r²SCAN gives cubic GaSc₃C [Pm3̄m] a DOS(EF) of 0.065 per eV per atom. r²SCAN predicts that orthorhombic CaSr₂Ba₃ [Cmmm] has a DOS(EF) of 1.04 per eV per atom. r²SCAN predicts that YAu6Zn6 [P6/mmm] has a DOS(EF) of 0.24 per eV per atom. r²SCAN gives orthorhombic Ir₆Ti₅Zr [Immm] a DOS(EF) of 0.65 per eV per atom.